missing O atom with H added, near the boundary of amorphous Al2O3 on amorphous InGaZn4O7, depth in a-InGaZn4O7 = 2.2 Å, relative to interface 1 | TASK (remark: one site in one model; a metastable level in HSE06; the glass itself may hold the carrier; the passivant doesn't stay bonded at the defect; the same calculation in HSE06 missed its lab check) | (+2/+1) charge transition level above the a-InGaZn4O7 VBM 0.41 eV